Computed values

Compound; Symmetry; System; Theory; E_surf [J m-2]
cubic CrNb3; No. 225; (110) slab, 9.0 Å thick film; r²SCAN+SOC; 2.3
orthorhombic Sb2ScY; No. 59; (100) slab, 8.4 Å thick film; PET-MAD-S 1.6 (machine-learned potential); 1.1